First-principles data

## rhombohedral InZnAsTe [R3m]
a photodiode's simulation (drift-diffusion, with HSE06's gap and AMSET on r2SCAN's bands) results
photodiode bandwidth: 10.51 GHz
bandwidth-efficiency product: 10.51 GHz
saturation current density: 1310.2 A/cm²
quantum efficiency at 355 nm: 100 %

## alpha-B2O3 [P3121]
a photodiode's simulation (drift-diffusion, with HSE06's gap and AMSET on r2SCAN's bands) results
remark: for evenly absorbed light, since the calculation absorbs none
photodiode bandwidth: 0.54 GHz
saturation current density: 96.9 A/cm²

## monoclinic BiSe<sub>2</sub> [C2/m]
a photodiode's simulation (drift-diffusion, with HSE06's gap and carriers and r2SCAN+rVV10's spectrum) results
photodiode bandwidth: 7.13 GHz
bandwidth-efficiency product: 7.13 GHz
saturation current density: 1619.8 A/cm²
quantum efficiency at 850 nm: 100 %

## orthorhombic ZnSiN2 [Pna21]
a photodiode's simulation (drift-diffusion, with HSE06's gap and carriers and r2SCAN's spectrum) results
remark: for evenly absorbed light, since the calculation absorbs none
photodiode bandwidth: 33.71 GHz
saturation current density: 20407.5 A/cm²

## triclinic TeSO<sub>5</sub> [P-1], wavelength: 248, thickness: 2000, diameter: 80, bias: 5, gap: HSE06, bands: semilocal, shift: 0.38
a photodiode's simulation (drift-diffusion from r2SCAN and HSE06, with an input set by hand) results
remark: with an input set by hand
photodiode bandwidth: 0.11 GHz
quantum efficiency at 248 nm: 70 %
bandwidth-efficiency product: 0.08 GHz
saturation current density: 68.3 A/cm²

## TlScMo2O8 [P-3m1]
a photodiode's simulation (drift-diffusion, with HSE06's gap and AMSET on r2SCAN's bands) results
photodiode bandwidth: 0.28 GHz
bandwidth-efficiency product: 0.28 GHz
saturation current density: 25.0 A/cm²
quantum efficiency at 193 nm: 100 %

## monoclinic FePSe [P2<sub>1</sub>/c]
a photodiode's simulation (drift-diffusion, with HSE06's gap and carriers and r2SCAN's spectrum) results
photodiode bandwidth: 11.43 GHz
bandwidth-efficiency product: 11.43 GHz
saturation current density: 4056.3 A/cm²

## monoclinic Ge<sub>4</sub>SiSe<sub>6</sub> [Cc]
a photodiode's simulation (drift-diffusion, with HSE06's gap and AMSET on r2SCAN's bands) results
photodiode bandwidth: 4.06 GHz
bandwidth-efficiency product: 4.06 GHz
saturation current density: 653.5 A/cm²

## trigonal BaGeTeO<sub>6</sub> [P312], wavelength: 355, thickness: 2000, diameter: 50, bias: 3, gap: HSE06, bands: semilocal
a photodiode's simulation (drift-diffusion, with HSE06's gap and AMSET on r2SCAN's bands) results
remark: for evenly absorbed light, since the calculation absorbs none
photodiode bandwidth: 0.19 GHz
saturation current density: 41.8 A/cm²

## ilmenite SnCdO<sub>3</sub>
a photodiode's simulation (drift-diffusion, with HSE06's gap and AMSET on r2SCAN's bands) results
photodiode bandwidth: 5.63 GHz
bandwidth-efficiency product: 1.01 GHz
saturation current density: 2322.2 A/cm²

## tetragonal SnGa<sub>4</sub>Sb<sub>2</sub>Se [I-42m]
a photodiode's simulation (drift-diffusion, with HSE06's gap and carriers and r2SCAN+rVV10's spectrum) results
photodiode bandwidth: 91.57 GHz
bandwidth-efficiency product: 82.59 GHz
saturation current density: 34049.1 A/cm²
quantum efficiency at 940 nm: 90 %

## α-As<sub>2</sub>Se<sub>3</sub>
a photodiode's simulation (drift-diffusion, with HSE06's gap and AMSET on r2SCAN's bands) results
photodiode bandwidth: 2.12 GHz
bandwidth-efficiency product: 2.12 GHz
saturation current density: 140.3 A/cm²
quantum efficiency at 355 nm: 100 %

## beta-SnLi<sub>2</sub>O<sub>3</sub>
a photodiode's simulation (drift-diffusion, with HSE06's gap and AMSET on r2SCAN's bands) results
photodiode bandwidth: 4.27 GHz
bandwidth-efficiency product: 4.27 GHz
saturation current density: 544.5 A/cm²
quantum efficiency at 193 nm: 100 %

## CaSnO3 [Pnma], wavelength: 266, thickness: 1200, diameter: 40, bias: 3, gap: G0W0, bands: semilocal
a photodiode's simulation (drift-diffusion, with G0W0's gap and AMSET on r2SCAN's bands) results
remark: for evenly absorbed light, since the calculation absorbs none
photodiode bandwidth: 0.99 GHz
saturation current density: 518.5 A/cm²

## rhombohedral BeZn<sub>3</sub>S<sub>4</sub> [R3m]
a photodiode's simulation (drift-diffusion, with HSE06's gap and AMSET on r2SCAN's bands) results
remark: for evenly absorbed light, since the calculation absorbs none
photodiode bandwidth: 3.22 GHz
saturation current density: 460.4 A/cm²

## LaGaTe2 [P21/m]
a photodiode's simulation (drift-diffusion, with HSE06's gap and AMSET on r2SCAN's bands) results
photodiode bandwidth: 14.90 GHz
bandwidth-efficiency product: 14.90 GHz
saturation current density: 2887.9 A/cm²